orthorhombic Ba$_{3}$SiAlSn$_{2}$ (Imm2, #44) by PET-MAD-S 1.6 (machine-learned potential) → modulus of rigidity (Hill average) 21.54 GPa, VRH-averaged elastic modulus E 53.30 GPa, Poisson's ratio from the Hill-averaged bulk and shear moduli 0.237, polycrystalline longitudinal elastic wave velocity v$_{l}$ 3.597 km/s, S-wave velocity of the polycrystalline material 2.111 km/s, Θ$_{D}$ (elastic) 213.9 K
AgCdAlTe3 (Cm) by HSE → unit-cell parameter a 14.93 Å, length of lattice vector b 4.453 Å, unit cell dimension c 6.481 Å, density ρ 5.390 g/cm³, average nearest-neighbor distance 2.676 Å, cell angle beta (conventional cell) 115.7 °
triclinic C$_{6}$H$_{16}$Al$_{2}$Cl$_{4}$N$_{2}$ (P$\bar{1}$, #2), at 1 GPa by PET-OMAD-S+D3(BJ) (machine-learned potential) (remark: without LO-TO splitting) → ω$_{max}$(Γ) 3057 1/cm
hexagonal Sn$_{2}$GePb (P$\bar{6}$m2, #187), (10$\bar{1}$0) in-plane biaxial strain of -0.8% by HSE → computed energy band gap 0.00 eV
monoclinic Mn$_{5}$Fe (Cm, #8) by GGA-PBEsol → average DOS within approximately ±0.2 eV of the Fermi level 1.201 states/eV per atom, modulus of rigidity (Hill average) 156.2 GPa, VRH-averaged elastic modulus E 402.0 GPa, Poisson's ratio from the Hill-averaged bulk and shear moduli 0.287, polycrystalline longitudinal elastic wave velocity v$_{l}$ 7.643 km/s, S-wave velocity of the polycrystalline material 4.177 km/s
rhombohedral yttrium oxide bromide (R$\bar{3}$m, #166) by DD-r²SCANH → computed direct gap E$_{g}$,dir 6.419 eV
orthorhombic ZrPd$_{6}$Ga (Amm2, #38), +1.5% biaxial strain in (001), no Poisson relaxation by HISS → computed energy band gap 0.00 eV
tetragonal Hf$_{3}$GeO$_{8}$ (I$\bar{4}$2m, #121), at the lattice parameters of Hf$_{3}$SiO$_{8}$ by GGA-PBEsol → C33 381.1 GPa, C44 32.24 GPa, Poisson's ratio from the Hill-averaged bulk and shear moduli 0.371, polycrystalline longitudinal elastic wave velocity v$_{l}$ 5.912 km/s, S-wave velocity of the polycrystalline material 2.675 km/s, Θ$_{D}$ (elastic) 410.4 K